Calculated properties

transition-state theory on optB88-vdW//r²SCAN+rVV10 (no better than guessing on published processes) predicts that the initial uptake of MoCl5 after the inhibitor hexafluoroacetylacetone (enol) (100 Pa; a layer with a one-molecule gap in each cell wherever it stays) on clean Mo(110) vs. amorphous SiO2 with 4.1 OH/nm² (P_prec = 10 Pa) (remark: r2SCAN+rVV10 missed its lab check on sticking probabilities; first steps on ideal surfaces, not a film's selectivity; one patch of a glass that a learned potential made; the slab has a lower form; this approach missed its lab check on selectivity; uptake on Mo(110) may be too high; uptake on SiO2 may be too low) has a log10 of the uptake rate ratio of Mo(110) to SiO2 at 250 °C of 0.0, a log10 of the uptake rate ratio of Mo(110) to SiO2 at 400 °C of 0.4 and a log10 of the uptake rate ratio of Mo(110) to SiO2 at 550 °C of 1.0.